With r2SCAN ΔSCF, we obtain for amorphous InGaZnO4 quenched at 270 K/ps (non-defective cell, melt-quench realization 1) (remark: such values missed their lab check; a learned potential made the glass) an offset of the average oxygen 1s minus indium 3d binding-energy difference from the crystalline In2O3 value of 0.11 eV, a change in the average O 1s − Ga 2p binding energy difference relative to crystalline β-Ga2O3 of -0.28 eV and an offset of the average oxygen 1s minus zinc 2p binding-energy difference from the crystalline ZnO value of -0.38 eV.